Simulation summary

L12 Pt3Ga; PBEsol+SOC; calculated band gap: 0.00 eV
SnHfO3 [R-3, no. 148], +3% biaxial strain parallel to (0001); GW (G0W0@PBEsol); calculated band gap: 3.68 eV
fluorite-type PtSn2 [Fm-3m, no. 225]; DFT-PBE; calculated band gap: 0.00 eV
MgCdSSe [Pmm2, no. 25]; HSE06@PBE; calculated band gap: 2.56 eV
HfSi3C2Ge2 [P3m1, no. 156]; rSCAN; calculated band gap: 0.00 eV
LuSc3Ga2Al2O12 [R3], +1.2% uniaxial strain along [0001]; r²SCANh; calculated band gap: 5.82 eV
Sr2CaTi3O9 [P4/mmm, no. 123], pressurized to 4.5 GPa; LAK; calculated band gap: 2.58 eV
B20 CoSi [P213, no. 198]; TASK; calculated band gap: 0.00 eV
orthorhombic tridymite (SiO2) [C2221], +4.5% uniaxial strain along [010]; HSE06+D3(BJ)-ATM; calculated band gap: 7.22 eV; vs observed: unstrained SiO2 (amorphous, fused silica): band gap 9.0 eV (298 K)
NbCrN2 [P4/mmm], +3% uniaxial strain along [100]; DFT-HSE06; calculated band gap: 0.00 eV
Si2GeO6 [C222]; LAK; calculated band gap: 5.01 eV
Ga4P2AsSb [Pmm2, no. 25], +2% biaxial strain parallel to (100); r²SCAN0; calculated band gap: 1.56 eV
InGaAlN3 [P3m1, no. 156]; DFT-HSE06; calculated band gap: 1.71 eV
TaWMo2Se8 [Pmm2, no. 25], applied [100]–[001] shear of +2.25%; r²SCAN+rVV10; calculated band gap: 0.00 eV
W3Ag [R-3m, no. 166]; rSCAN; calculated band gap: 0.00 eV
Ta5N6 [P63/mcm, no. 193]; vdW-DF-C09; calculated band gap: 0.00 eV